DFT results

Crystal; Space group; System; observed; Theory; Remark; Result
C₃Si₇; I4̄m2; -; -; GFN1-xTB (tight binding); -; density of states within about 0.4 eV of the Fermi level 0.080 states/eV per atom
Cd2GeAs4; Pnma; Mn substituting for Cd, 1 in 8; -; optB88-vdW; doubtful: it includes the strain energy of another functional's geometry; substitution energy 0.63 eV
Al₂As₄Ga₃Sb; Cm; (010) slab, 4.1 Å thick layer; -; hybrid DFT (HSE06); -; surface energy 0.53 J/m2
FeSi₃Zr₃; C2/m; substitutional cobalt impurity at the iron site, sublattice concentration 1/6; -; PET-OMat-S (machine-learned potential); -; substitution energy -0.28 eV
BaGa₂MgZn; I4̄m2; substitutional aluminum impurity at the gallium site, x_Al = 25%; -; MS1; -; density of states within about 0.4 eV of the Fermi level 0.481 states/eV per atom
BaO₂Zn; Pna2₁; (010) slab, 11.0 Å thick layer; -; HSE12; -; computed smallest direct gap 3.892 eV
NP₃V₅; P6₃/mcm; neutral vanadium vacancy (8-fold site), relative to the pure elements, supercell of 36 atoms; -; hybrid DFT (HSE06); doubtful: it includes the strain energy of another functional's geometry; formation energy 0.83 eV
Ca4Mg5Sc; P4/mmm; (110) surface, 5.4 Å film; -; DFT (LDA); -; density of states within about 0.2 eV of the Fermi level 0.977 states/eV per atom
Al₄Ca; Fmmm; -; Al4Ca (phase not stated): density = 2.33 g/cm³ (X-ray density); DFT-PBEsol; -; "lattice constant a 6.074 Å; lattice constant b 6.078 Å; lattice constant c 11.21 Å; density 2.375 g/cm³; mean distance to the nearest neighbour 2.727 Å; mean distance from Al to its 4 nearest neighbours 2.628 Å"
D022 TaAl3; I4/mmm; Au substituting for Ta, 1 in 9; -; OFR2; doubtful: it includes the strain energy of another functional's geometry; substitution energy 1.64 eV
AlGe₄Hf₂; P4̄m2; substitutional tungsten impurity at the hafnium site, sublattice concentration 1/8; -; optB88-vdW; doubtful: it includes the strain energy of another functional's geometry; substitution energy 2.34 eV
AgCs₂CuO₄; Amm2; (010) slab, 10.4 Å thick layer; -; r2SCAN+rVV10; doubtful: it includes the strain energy of another functional's geometry; surface energy 0.26 J/m2
CaPtP; P-6m2; (11-20) surface, 22.1 Å film; -; vdW-DF; -; work function 3.63 eV
CaNiO₃; I4/mcm; (100) slab, 5.0 Å thick layer; -; vdW-DF2; doubtful; work function 6.09 eV
Cu₂GeTe₃; Cm; substitutional iridium impurity at the germanium site, sublattice concentration 1/5; -; DFT (r2SCAN); -; density of states within about 0.4 eV of the Fermi level 0.271 states/eV per atom
AgAu₃Ga₄O₈; R3̄m; -; -; DFT (r2SCAN); -; volume 12.0 Å³/atom
TaWS3Se; Cm; Sb substituting for Ta, 25% Sb; -; r2SCAN+D3(BJ)-ATM; doubtful: the average over energy may be far from the value at the Fermi level itself, and can even change the other way; density of states within about 0.4 eV of the Fermi level 0.249 states/eV per atom
AuBi₈Ni₃; R3̄; (0001) slab, 3.7 Å thick layer; -; DFT (r2SCAN); doubtful; density of states within about 0.2 eV of the Fermi level 0.482 states/eV per atom
NiPd₆Rh; P4/mmm; substitutional copper impurity at the rhodium site, sublattice concentration 1/4; -; optPBE-vdW; doubtful: it includes the strain energy of another functional's geometry; substitution energy -0.55 eV
Al₄As₂GaN₃; P1; -; -; DFT (r2SCAN); -; volume 14.5 Å³/atom
Al₂As₅Ga₂In; Cm; -; -; DFT (r2SCAN); -; "density 5.814 g/cm³; mean distance to the nearest neighbour 2.639 Å; lattice constant a 12.65 Å; lattice constant b 3.799 Å; lattice constant c 9.384 Å; β of the conventional cell 120.1 °"
AsCuHfSi; P4/nmm; (100) slab, 5.4 Å thick layer; -; DFT (r2SCAN); -; surface energy 1.92 J/m2
Ti6V6CrCu2; Fmmm; -; -; hybrid DFT (HSE06); -; volume 14.3 Å³/atom
SnAl4O7; Pmn21; -; -; hybrid DFT (HSE06); -; "computed widest gap near the Fermi level 4.672 eV; computed gap between filled and empty levels 4.672 eV"